DFT results

With r2SCAN+rVV10, we obtain for amorphous Ge28S56Se16 (remark: a learned potential made the glass) a vibrational specific heat (harmonic, T = 100 K) of 0.261 J g⁻¹ K⁻¹, a vibrational specific heat (harmonic, T = 150 K) of 0.338 J g⁻¹ K⁻¹, a vibrational specific heat (harmonic, T = 200 K) of 0.387 J g⁻¹ K⁻¹, a vibrational specific heat (harmonic, T = 250 K) of 0.417 J g⁻¹ K⁻¹, a vibrational specific heat (harmonic, T = 300 K) of 0.436 J g⁻¹ K⁻¹ and a vibrational specific heat (harmonic, T = 400 K) of 0.458 J g⁻¹ K⁻¹. With r2SCAN+rVV10, we obtain for melt-quenched amorphous B-C-N (28 at.% C and 17 at.% N, balance B, 2.530 g/cm3) (remark: a learned potential made the glass) a vibrational specific heat (harmonic, T = 100 K) of 0.131 J g⁻¹ K⁻¹, a vibrational specific heat (harmonic, T = 150 K) of 0.309 J g⁻¹ K⁻¹, a vibrational specific heat (harmonic, T = 200 K) of 0.515 J g⁻¹ K⁻¹, a vibrational specific heat (harmonic, T = 250 K) of 0.721 J g⁻¹ K⁻¹, a vibrational specific heat (harmonic, T = 300 K) of 0.912 J g⁻¹ K⁻¹ and a vibrational specific heat (harmonic, T = 400 K) of 1.22 J g⁻¹ K⁻¹. Calculations on a-Fe-Si-P-Zr (20 at.% Si, 5 at.% P and 5 at.% Zr, balance Fe) with DFT-r2SCAN (remark: a learned potential made the glass) yield a vibrational specific heat (harmonic, T = 500 K) of 0.470 J g⁻¹ K⁻¹ and a vibrational specific heat (harmonic, T = 600 K) of 0.476 J g⁻¹ K⁻¹. Calculations on melt-quenched amorphous tantalum titanium silicon oxide (Ta$_{0.73}$Ti$_{0.17}$Si$_{0.1}$O$_{2.365}$) with r2SCAN+rVV10 (remark: a learned potential made the glass) yield a vibrational specific heat (harmonic, T = 100 K) of 0.138 J g⁻¹ K⁻¹, a vibrational specific heat (harmonic, T = 150 K) of 0.207 J g⁻¹ K⁻¹, a vibrational specific heat (harmonic, T = 200 K) of 0.260 J g⁻¹ K⁻¹, a vibrational specific heat (harmonic, T = 250 K) of 0.302 J g⁻¹ K⁻¹, a vibrational specific heat (harmonic, T = 300 K) of 0.334 J g⁻¹ K⁻¹ and a vibrational specific heat (harmonic, T = 400 K) of 0.376 J g⁻¹ K⁻¹. With DFT-r2SCAN, we obtain for amorphous Fe84.7B7.8P3.8Si2.8Cu0.7C0.2 (remark: a learned potential made the glass) a vibrational specific heat (harmonic, T = 100 K) of 0.239 J g⁻¹ K⁻¹, a vibrational specific heat (harmonic, T = 150 K) of 0.334 J g⁻¹ K⁻¹, a vibrational specific heat (harmonic, T = 200 K) of 0.388 J g⁻¹ K⁻¹, a vibrational specific heat (harmonic, T = 250 K) of 0.419 J g⁻¹ K⁻¹, a vibrational specific heat (harmonic, T = 300 K) of 0.439 J g⁻¹ K⁻¹ and a vibrational specific heat (harmonic, T = 400 K) of 0.462 J g⁻¹ K⁻¹. With r2SCAN+rVV10, we obtain for melt-quenched amorphous tantalum germanium titanium oxide (Ta$_{0.74}$Ge$_{0.17}$Ti$_{0.09}$O$_{2.37}$) (remark: a learned potential made the glass) a vibrational specific heat (harmonic, T = 500 K) of 0.389 J g⁻¹ K⁻¹ and a vibrational specific heat (harmonic, T = 600 K) of 0.404 J g⁻¹ K⁻¹. With r2SCAN+rVV10, we obtain for amorphous B53Si47 oxynitride with 32% N (remark: a learned potential made the glass; the cells have voids) a vibrational specific heat (harmonic, T = 500 K) of 1.09 J g⁻¹ K⁻¹ and a vibrational specific heat (harmonic, T = 600 K) of 1.18 J g⁻¹ K⁻¹. Calculations on melt-quenched amorphous C:H (26 at.% H, 1.792 g/cm3) with r2SCAN+rVV10 (remark: a learned potential made the glass) yield a vibrational specific heat (harmonic, T = 100 K) of 0.202 J g⁻¹ K⁻¹, a vibrational specific heat (harmonic, T = 150 K) of 0.369 J g⁻¹ K⁻¹, a vibrational specific heat (harmonic, T = 200 K) of 0.549 J g⁻¹ K⁻¹, a vibrational specific heat (harmonic, T = 250 K) of 0.733 J g⁻¹ K⁻¹, a vibrational specific heat (harmonic, T = 300 K) of 0.914 J g⁻¹ K⁻¹ and a vibrational specific heat (harmonic, T = 400 K) of 1.24 J g⁻¹ K⁻¹. Calculations on amorphous Sb48Se52 with r2SCAN+rVV10 (remark: a learned potential made the glass) yield a vibrational specific heat (harmonic, T = 500 K) of 0.248 J g⁻¹ K⁻¹ and a vibrational specific heat (harmonic, T = 600 K) of 0.249 J g⁻¹ K⁻¹. With r2SCAN+rVV10, we obtain for melt-quenched amorphous aluminum magnesium silicon boron oxide (Al$_{0.54}$Mg$_{0.24}$Si$_{0.17}$B$_{0.05}$O$_{1.465}$) (remark: a learned potential made the glass) a vibrational specific heat (harmonic, T = 100 K) of 0.248 J g⁻¹ K⁻¹, a vibrational specific heat (harmonic, T = 150 K) of 0.425 J g⁻¹ K⁻¹, a vibrational specific heat (harmonic, T = 200 K) of 0.578 J g⁻¹ K⁻¹, a vibrational specific heat (harmonic, T = 250 K) of 0.703 J g⁻¹ K⁻¹, a vibrational specific heat (harmonic, T = 300 K) of 0.802 J g⁻¹ K⁻¹ and a vibrational specific heat (harmonic, T = 400 K) of 0.942 J g⁻¹ K⁻¹. With r2SCAN+rVV10, we obtain for melt-quenched amorphous SiC$_4$ (3.013 g/cm3) (remark: a learned potential made the glass) a vibrational specific heat (harmonic, T = 100 K) of 0.120 J g⁻¹ K⁻¹, a vibrational specific heat (harmonic, T = 150 K) of 0.264 J g⁻¹ K⁻¹, a vibrational specific heat (harmonic, T = 200 K) of 0.421 J g⁻¹ K⁻¹, a vibrational specific heat (harmonic, T = 250 K) of 0.573 J g⁻¹ K⁻¹, a vibrational specific heat (harmonic, T = 300 K) of 0.713 J g⁻¹ K⁻¹ and a vibrational specific heat (harmonic, T = 400 K) of 0.944 J g⁻¹ K⁻¹. Calculations on melt-quenched amorphous hafnium tantalum barium oxide (Hf$_{0.56}$Ta$_{0.34}$Ba$_{0.1}$O$_{2.07}$) with r2SCAN+rVV10 (remark: a learned potential made the glass) yield a vibrational specific heat (harmonic, T = 500 K) of 0.327 J g⁻¹ K⁻¹ and a vibrational specific heat (harmonic, T = 600 K) of 0.338 J g⁻¹ K⁻¹. With r2SCAN+rVV10, we obtain for melt-quenched amorphous La$_{15.7}$Hf$_{13.3}$Zr$_{11.3}$O$_{34.1}$N$_{25.7}$ (remark: a learned potential made the glass) a vibrational specific heat (harmonic, T = 100 K) of 0.142 J g⁻¹ K⁻¹, a vibrational specific heat (harmonic, T = 150 K) of 0.204 J g⁻¹ K⁻¹, a vibrational specific heat (harmonic, T = 200 K) of 0.250 J g⁻¹ K⁻¹, a vibrational specific heat (harmonic, T = 250 K) of 0.283 J g⁻¹ K⁻¹, a vibrational specific heat (harmonic, T = 300 K) of 0.306 J g⁻¹ K⁻¹ and a vibrational specific heat (harmonic, T = 400 K) of 0.335 J g⁻¹ K⁻¹. Calculations on melt-quenched amorphous Ta-Ti-O (cation ratio Ta:Ti = 82:18) with r2SCAN+rVV10 (remark: a learned potential made the glass) yield a vibrational specific heat (harmonic, T = 500 K) of 0.381 J g⁻¹ K⁻¹ and a vibrational specific heat (harmonic, T = 600 K) of 0.395 J g⁻¹ K⁻¹. Calculations on melt-quenched amorphous niobium lanthanum oxide (Nb$_{0.67}$La$_{0.33}$O$_{2.17}$) with r2SCAN+rVV10 (remark: a learned potential made the glass) yield a vibrational specific heat (harmonic, T = 100 K) of 0.189 J g⁻¹ K⁻¹, a vibrational specific heat (harmonic, T = 150 K) of 0.276 J g⁻¹ K⁻¹, a vibrational specific heat (harmonic, T = 200 K) of 0.340 J g⁻¹ K⁻¹, a vibrational specific heat (harmonic, T = 250 K) of 0.388 J g⁻¹ K⁻¹, a vibrational specific heat (harmonic, T = 300 K) of 0.423 J g⁻¹ K⁻¹ and a vibrational specific heat (harmonic, T = 400 K) of 0.469 J g⁻¹ K⁻¹. With r2SCAN+rVV10, we obtain for melt-quenched amorphous Se-In (12 at.% In, balance Se) (remark: a learned potential made the glass) a vibrational specific heat (harmonic, T = 100 K) of 0.222 J g⁻¹ K⁻¹, a vibrational specific heat (harmonic, T = 150 K) of 0.257 J g⁻¹ K⁻¹, a vibrational specific heat (harmonic, T = 200 K) of 0.273 J g⁻¹ K⁻¹, a vibrational specific heat (harmonic, T = 250 K) of 0.282 J g⁻¹ K⁻¹, a vibrational specific heat (harmonic, T = 300 K) of 0.287 J g⁻¹ K⁻¹ and a vibrational specific heat (harmonic, T = 400 K) of 0.292 J g⁻¹ K⁻¹. Calculations on melt-quenched amorphous Te-Sn-Ga (24 at.% Sn and 22 at.% Ga, balance Te) with r2SCAN+rVV10 (remark: a learned potential made the glass) yield a vibrational specific heat (harmonic, T = 100 K) of 0.180 J g⁻¹ K⁻¹, a vibrational specific heat (harmonic, T = 150 K) of 0.200 J g⁻¹ K⁻¹, a vibrational specific heat (harmonic, T = 200 K) of 0.209 J g⁻¹ K⁻¹, a vibrational specific heat (harmonic, T = 250 K) of 0.213 J g⁻¹ K⁻¹, a vibrational specific heat (harmonic, T = 300 K) of 0.215 J g⁻¹ K⁻¹ and a vibrational specific heat (harmonic, T = 400 K) of 0.218 J g⁻¹ K⁻¹. Calculations on melt-quenched amorphous zirconium titanium bismuth oxide (Zr$_{0.5}$Ti$_{0.33}$Bi$_{0.17}$O$_{1.915}$) with r2SCAN+rVV10 (remark: a learned potential made the glass) yield a vibrational specific heat (harmonic, T = 500 K) of 0.507 J g⁻¹ K⁻¹ and a vibrational specific heat (harmonic, T = 600 K) of 0.523 J g⁻¹ K⁻¹. Calculations on melt-quenched amorphous Si$_{26.7}$Al$_{12.3}$Y$_{2.1}$O$_{26.5}$N$_{32.4}$ with r2SCAN+rVV10 (remark: a learned potential made the glass) yield a vibrational specific heat (harmonic, T = 500 K) of 0.924 J g⁻¹ K⁻¹ and a vibrational specific heat (harmonic, T = 600 K) of 0.985 J g⁻¹ K⁻¹. Calculations on melt-quenched amorphous Si$_{0.716}$C$_{0.135}$N$_{0.149}$:H (26 at.% H, 2.254 g/cm3) with r2SCAN+rVV10 (remark: a learned potential made the glass; the alloy has partly unmixed) yield a vibrational specific heat (harmonic, T = 500 K) of 1.04 J g⁻¹ K⁻¹ and a vibrational specific heat (harmonic, T = 600 K) of 1.11 J g⁻¹ K⁻¹. Calculations on melt-quenched amorphous hafnium silicon aluminum oxide (Hf$_{0.54}$Si$_{0.33}$Al$_{0.13}$O$_{1.935}$) with r2SCAN+rVV10 (remark: a learned potential made the glass) yield a vibrational specific heat (harmonic, T = 500 K) of 0.443 J g⁻¹ K⁻¹ and a vibrational specific heat (harmonic, T = 600 K) of 0.463 J g⁻¹ K⁻¹. With r2SCAN+rVV10, we obtain for melt-quenched amorphous Se-Ga-As-Ge (29 at.% Ga, 21 at.% As and 11 at.% Ge, balance Se) (remark: a learned potential made the glass) a vibrational specific heat (harmonic, T = 500 K) of 0.327 J g⁻¹ K⁻¹ and a vibrational specific heat (harmonic, T = 600 K) of 0.329 J g⁻¹ K⁻¹. With r2SCAN+rVV10, we obtain for melt-quenched amorphous Si$_{0.353}$B$_{0.176}$N$_{0.471}$:H (15 at.% H, 2.541 g/cm3) (remark: a learned potential made the glass) a vibrational specific heat (harmonic, T = 100 K) of 0.190 J g⁻¹ K⁻¹, a vibrational specific heat (harmonic, T = 150 K) of 0.354 J g⁻¹ K⁻¹, a vibrational specific heat (harmonic, T = 200 K) of 0.513 J g⁻¹ K⁻¹, a vibrational specific heat (harmonic, T = 250 K) of 0.657 J g⁻¹ K⁻¹, a vibrational specific heat (harmonic, T = 300 K) of 0.784 J g⁻¹ K⁻¹ and a vibrational specific heat (harmonic, T = 400 K) of 0.981 J g⁻¹ K⁻¹. With r2SCAN+rVV10, we obtain for melt-quenched amorphous Si-P-La-O (cation ratio Si:P:La = 78:12:10) (remark: a learned potential made the glass) a vibrational specific heat (harmonic, T = 100 K) of 0.243 J g⁻¹ K⁻¹, a vibrational specific heat (harmonic, T = 150 K) of 0.370 J g⁻¹ K⁻¹, a vibrational specific heat (harmonic, T = 200 K) of 0.476 J g⁻¹ K⁻¹, a vibrational specific heat (harmonic, T = 250 K) of 0.564 J g⁻¹ K⁻¹, a vibrational specific heat (harmonic, T = 300 K) of 0.638 J g⁻¹ K⁻¹ and a vibrational specific heat (harmonic, T = 400 K) of 0.752 J g⁻¹ K⁻¹. Calculations on melt-quenched amorphous Ge$_3$Sb$_2$Te$_6$ with r2SCAN+rVV10 (remark: a learned potential made the glass) yield a vibrational specific heat (harmonic, T = 500 K) of 0.221 J g⁻¹ K⁻¹ and a vibrational specific heat (harmonic, T = 600 K) of 0.222 J g⁻¹ K⁻¹. Calculations on melt-quenched amorphous Se-Ge-Te-P (20 at.% Ge, 18 at.% Te and 10 at.% P, balance Se) with r2SCAN+rVV10 (remark: a learned potential made the glass) yield a vibrational specific heat (harmonic, T = 100 K) of 0.207 J g⁻¹ K⁻¹, a vibrational specific heat (harmonic, T = 150 K) of 0.247 J g⁻¹ K⁻¹, a vibrational specific heat (harmonic, T = 200 K) of 0.268 J g⁻¹ K⁻¹, a vibrational specific heat (harmonic, T = 250 K) of 0.280 J g⁻¹ K⁻¹, a vibrational specific heat (harmonic, T = 300 K) of 0.287 J g⁻¹ K⁻¹ and a vibrational specific heat (harmonic, T = 400 K) of 0.295 J g⁻¹ K⁻¹. With r2SCAN+rVV10, we obtain for melt-quenched amorphous Hf$_{38.1}$O$_{33.4}$N$_{28.5}$ (remark: a learned potential made the glass) a vibrational specific heat (harmonic, T = 100 K) of 0.108 J g⁻¹ K⁻¹, a vibrational specific heat (harmonic, T = 150 K) of 0.156 J g⁻¹ K⁻¹, a vibrational specific heat (harmonic, T = 200 K) of 0.194 J g⁻¹ K⁻¹, a vibrational specific heat (harmonic, T = 250 K) of 0.223 J g⁻¹ K⁻¹, a vibrational specific heat (harmonic, T = 300 K) of 0.244 J g⁻¹ K⁻¹ and a vibrational specific heat (harmonic, T = 400 K) of 0.272 J g⁻¹ K⁻¹. With r2SCAN+rVV10, we obtain for melt-quenched amorphous silicon boron germanium oxide (Si$_{0.51}$B$_{0.32}$Ge$_{0.17}$O$_{1.84}$) (remark: a learned potential made the glass; the cells have voids) a vibrational specific heat (harmonic, T = 100 K) of 0.270 J g⁻¹ K⁻¹, a vibrational specific heat (harmonic, T = 150 K) of 0.403 J g⁻¹ K⁻¹, a vibrational specific heat (harmonic, T = 200 K) of 0.516 J g⁻¹ K⁻¹, a vibrational specific heat (harmonic, T = 250 K) of 0.613 J g⁻¹ K⁻¹, a vibrational specific heat (harmonic, T = 300 K) of 0.695 J g⁻¹ K⁻¹ and a vibrational specific heat (harmonic, T = 400 K) of 0.824 J g⁻¹ K⁻¹. With DFT-r2SCAN, we obtain for a-Fe-Co-B (24 at.% Co and 20 at.% B, balance Fe) (remark: a learned potential made the glass) a vibrational specific heat (harmonic, T = 100 K) of 0.231 J g⁻¹ K⁻¹, a vibrational specific heat (harmonic, T = 150 K) of 0.331 J g⁻¹ K⁻¹, a vibrational specific heat (harmonic, T = 200 K) of 0.390 J g⁻¹ K⁻¹, a vibrational specific heat (harmonic, T = 250 K) of 0.427 J g⁻¹ K⁻¹, a vibrational specific heat (harmonic, T = 300 K) of 0.452 J g⁻¹ K⁻¹ and a vibrational specific heat (harmonic, T = 400 K) of 0.480 J g⁻¹ K⁻¹. Calculations on melt-quenched amorphous Hf-Ta-O (cation ratio Hf:Ta = 79:21) with r2SCAN+rVV10 (remark: a learned potential made the glass) yield a vibrational specific heat (harmonic, T = 500 K) of 0.324 J g⁻¹ K⁻¹ and a vibrational specific heat (harmonic, T = 600 K) of 0.335 J g⁻¹ K⁻¹. With r2SCAN+rVV10, we obtain for melt-quenched amorphous gallium indium tin zinc oxide (Ga$_{0.31}$In$_{0.29}$Sn$_{0.21}$Zn$_{0.19}$O$_{1.51}$) (remark: a learned potential made the glass) a vibrational specific heat (harmonic, T = 500 K) of 0.483 J g⁻¹ K⁻¹ and a vibrational specific heat (harmonic, T = 600 K) of 0.499 J g⁻¹ K⁻¹. With r2SCAN+rVV10, we obtain for amorphous Nb37W36La20Si7 oxide (remark: a learned potential made the glass) a vibrational specific heat (harmonic, T = 100 K) of 0.172 J g⁻¹ K⁻¹, a vibrational specific heat (harmonic, T = 150 K) of 0.243 J g⁻¹ K⁻¹, a vibrational specific heat (harmonic, T = 200 K) of 0.297 J g⁻¹ K⁻¹, a vibrational specific heat (harmonic, T = 250 K) of 0.339 J g⁻¹ K⁻¹, a vibrational specific heat (harmonic, T = 300 K) of 0.370 J g⁻¹ K⁻¹ and a vibrational specific heat (harmonic, T = 400 K) of 0.414 J g⁻¹ K⁻¹.